DFT results

Within r²SCAN, a-AlNbO$_{4}$ on single-layer WSe$_{2}$ (remark: a learned potential made the glass; this method failed its lab check) is found to have an insulator density of 3.511 g/cc and an ion-clamped dielectric constant of the insulator of 3.348.
Within r²SCAN+rVV10, tetragonal ZnSnP$_{2}$ (100)/tetragonal Si$_{3}$Ge (110) [diamond structure (100)] is found to have an ideal work of adhesion of 2.38 J/m² and an interfacial dipole of -1.05 eV.